GGA-PBEsol gives hexagonal BaSrAu₂Sb₂ (#187) a logarithmically averaged phonon energy ħω_log of 8.4 meV and a λ⟨ω²⟩ of 17 meV².
r²SCAN gives hexagonal Ti₃Al (#194) a logarithmically averaged phonon energy ħω_log of 22.8 meV and a λep⟨(ħω)²⟩ with the r²SCAN functional of 144 meV².
GGA-PBEsol gives tetragonal CeCo₂B₂C (#139) a logarithmically averaged phonon energy ħω_log of 24.0 meV and a λ⟨ω²⟩ of 346 meV².
r²SCAN predicts that cubic ThPb₃ (#221) has a logarithmically averaged phonon energy ħω_log of 6.1 meV, a r2SCAN London penetration depth λL in the clean limit of 42 nm, a r2SCAN superconducting coherence length in the clean limit of 128 nm, a relative spread of the superconducting gap Δk across the Fermi surface in r2SCAN of 17 % and a λep⟨(ħω)²⟩ with the r²SCAN functional of 51 meV².
GGA-PBEsol gives tetragonal Mg₂PdSi₂ (#141) a logarithmically averaged phonon energy ħω_log of 14.4 meV, a clean-limit London penetration depth of 73 nm, a coherence length ξ of the defect-free superconductor of 200 nm, a superconducting gap anisotropy on the Fermi surface of 47 % and a λ⟨ω²⟩ of 236 meV².
GGA-PBEsol predicts that hexagonal Pd₂BiSb (#187) has a logarithmically averaged phonon energy ħω_log of 8.2 meV, a clean-limit London penetration depth of 35 nm, a coherence length ξ of the defect-free superconductor of 1199 nm and a λ⟨ω²⟩ of 56 meV².
r²SCAN predicts that tetragonal CuBe₃ (#139) has a logarithmically averaged phonon energy ħω_log of 34.5 meV, a r2SCAN London penetration depth λL in the clean limit of 28 nm, a r2SCAN superconducting coherence length in the clean limit of 4760 nm and a λep⟨(ħω)²⟩ with the r²SCAN functional of 792 meV².
GGA-PBEsol gives TiCuAl2 (P4/mmm) a logarithmically averaged phonon energy ħω_log of 21.0 meV and a λ⟨ω²⟩ of 162 meV².
GGA-PBEsol predicts that cubic AuZnGe (#216) has a logarithmically averaged phonon energy ħω_log of 7.7 meV, a clean-limit London penetration depth of 36 nm, a coherence length ξ of the defect-free superconductor of 924 nm, a superconducting gap anisotropy on the Fermi surface of 17 % and a λ⟨ω²⟩ of 89 meV².
GGA-PBEsol gives YScB4 (Pmmm) a logarithmically averaged phonon energy ħω_log of 45.3 meV, a clean-limit London penetration depth of 46 nm, a coherence length ξ of the defect-free superconductor of 2050 nm and a λ⟨ω²⟩ of 1046 meV².
GGA-PBEsol predicts that BaCuSi (P63/mmc) has a logarithmically averaged phonon energy ħω_log of 13.5 meV, a clean-limit London penetration depth of 53 nm, a coherence length ξ of the defect-free superconductor of 504 nm, a superconducting gap anisotropy on the Fermi surface of 63 % and a λ⟨ω²⟩ of 165 meV².
GGA-PBEsol gives cubic Li₂CaAl (#225) a logarithmically averaged phonon energy ħω_log of 17.7 meV, a clean-limit London penetration depth of 61 nm, a coherence length ξ of the defect-free superconductor of 206 nm, a superconducting gap anisotropy on the Fermi surface of 29 % and a λ⟨ω²⟩ of 344 meV².
r²SCAN predicts that cubic CaCuH₃ (#221) has a logarithmically averaged phonon energy ħω_log of 73.5 meV and a λep⟨(ħω)²⟩ with the r²SCAN functional of 1921 meV².
GGA-PBEsol predicts that AuPb2 (I4/mcm) has a logarithmically averaged phonon energy ħω_log of 5.7 meV, a clean-limit London penetration depth of 43 nm, a coherence length ξ of the defect-free superconductor of 842 nm, a superconducting gap anisotropy on the Fermi surface of 30 % and a λ⟨ω²⟩ of 28 meV².
GGA-PBEsol gives trigonal K₂MgPb₆ (#164) a logarithmically averaged phonon energy ħω_log of 5.2 meV, a clean-limit London penetration depth of 61 nm, a coherence length ξ of the defect-free superconductor of 307 nm, a superconducting gap anisotropy on the Fermi surface of 39 % and a λ⟨ω²⟩ of 39 meV².
GGA-PBEsol predicts that tetragonal Li₂InPb₂ (#139) has a logarithmically averaged phonon energy ħω_log of 5.7 meV, a clean-limit London penetration depth of 43 nm, a coherence length ξ of the defect-free superconductor of 273 nm, a superconducting gap anisotropy on the Fermi surface of 40 % and a λ⟨ω²⟩ of 93 meV².